Relaxed structures from a DFT study of the recoil ejection of Ru from the surface of bare Ru(10-10)

They can include metastable forms, forms that only their symmetry keeps from distorting, and reference structures, such as a clean host or a free molecule. Many lattices were held, and may come from another functional. Learned potentials proposed many of the starting structures, and made any amorphous part.

A slab (64 Ru atoms, net moment 8.3 μB), relaxed in r2SCAN with the first 16 atoms held:
64
Lattice="10.788 0 0 0 8.5036 0 0 0 21.6" pbc="T T F"
Ru 0 1.063 2
Ru 2.697 1.063 2
Ru 5.394 1.063 2
Ru 8.091 1.063 2
Ru 0 5.315 2
Ru 2.697 5.315 2
Ru 5.394 5.315 2
Ru 8.091 5.315 2
Ru 1.349 3.189 2.779
Ru 4.045 3.189 2.779
Ru 6.742 3.189 2.779
Ru 9.44 3.189 2.779
Ru 1.349 7.441 2.779
Ru 4.045 7.441 2.779
Ru 6.742 7.441 2.779
Ru 9.44 7.441 2.779
Ru 1.348 1.062 4.275
Ru 4.046 1.062 4.275
Ru 6.743 1.062 4.275
Ru 9.44 1.062 4.275
Ru 1.348 5.314 4.275
Ru 4.046 5.314 4.275
Ru 6.742 5.314 4.275
Ru 9.439 5.314 4.275
Ru 0 3.188 5.054
Ru 2.697 3.192 5.052
Ru 5.394 3.187 5.054
Ru 8.091 3.192 5.052
Ru 0 7.439 5.054
Ru 2.697 7.443 5.052
Ru 5.394 7.439 5.054
Ru 8.091 7.443 5.052
Ru 0 1.064 6.673
Ru 2.697 1.066 6.671
Ru 5.394 1.064 6.673
Ru 8.091 1.065 6.671
Ru 0 5.316 6.672
Ru 2.697 5.317 6.671
Ru 5.394 5.316 6.673
Ru 8.091 5.317 6.672
Ru 1.349 3.191 7.436
Ru 4.045 3.191 7.436
Ru 6.743 3.191 7.436
Ru 9.439 3.191 7.436
Ru 1.349 7.443 7.436
Ru 4.045 7.442 7.436
Ru 6.743 7.443 7.436
Ru 9.439 7.443 7.436
Ru 1.348 1.068 8.981
Ru 4.046 1.068 8.981
Ru 6.742 1.068 8.981
Ru 9.44 1.068 8.981
Ru 1.348 5.32 8.981
Ru 4.046 5.32 8.981
Ru 6.742 5.32 8.981
Ru 9.44 5.32 8.981
Ru 0 3.191 9.665
Ru 2.697 3.2 9.663
Ru 5.394 3.19 9.664
Ru 8.091 3.198 9.663
Ru 0 7.443 9.664
Ru 5.394 7.442 9.664
Ru 2.697 7.451 9.663
Ru 8.091 7.45 9.663
